Simulation summary

Co8B3C (P422) / PBEsol+SOC / magnetization M: 0.58 Bohr magnetons per atom
Hf2VRu (P4/mmm) / PBEsol+SOC (remark: not the ground state) / magnetization M: 0.31 Bohr magnetons per atom